DFT results

HSE06 gives a dangling bond on a Ga atom bonded to three N, with H added, near the interface of Si3N4 on GaN(1-100) (in the GaN, 0.6 Å away from interface 1) (remark: one site in one model; shallow levels aren't counted; a lower structure may be missing; the carrier is trapped on other atoms nearby) a stable charge with the Fermi level at the VBM of GaN of 1 e and a stable charge with the Fermi level at the CBM of GaN of 0.00 e.
TASK gives a (V_O + 2H) defect near the interface of Al2O3 with the GaN(0001) substrate (Al2O3/GaN interface #1 (Ga-polar, (0001)), 2.7 Å on the amorphous Al2O3 side) (remark: one site in one model; shallow levels aren't counted; the passivant doesn't stay bonded at the defect; includes a wider rearrangement of the stack) a stable charge with the Fermi level at the VBM of GaN of 4 e and a stable charge with the Fermi level at the CBM of GaN of 0.00 e.
HISS predicts that interstitial H near the interface of Al2SiO5 on GaN(0001) (5.1 Å into the GaN from interface 2, the N face, (000-1), of GaN against Al2SiO5, bonded to 1 N at charge +1, bonded to 3 Ga at charge -1) (remark: one site in one model; shallow levels aren't counted) has a stable charge with the Fermi level at the VBM of GaN of 1 e and a stable charge with the Fermi level at the CBM of GaN of -1 e.